First-principles data

| compound | symmetry | case | method | remark | result |
|---|---|---|---|---|---|
| Mg5Te4Se | P3m1 | Te vacancy, site 1b at 1/3 2/3 0.82, in the growth that favours it most | r2SCAN+rVV10 with HSE06 band edges | further charges may be stable | formation energy with Fermi level at valence band top (charge +2) -1.50 eV; formation energy with Fermi level at valence band top (charge +1) 0.12 eV; formation energy with Fermi level at valence band top (charge 0) 1.66 eV; formation energy with Fermi level at valence band top (charge -1) 4.46 eV; formation energy with Fermi level at valence band top (charge -2) 7.32 eV |
| B3 Ca4 La1 O10 | Cm | Pr on the Ca site (Pr_Ca), 4b (0.13 0.32 0.34), allowed μ_i giving the lowest defect E_form | r2SCAN with HSE06 band edges | further charges may be stable | formation energy with Fermi level at valence band top (charge +1) -3.73 eV |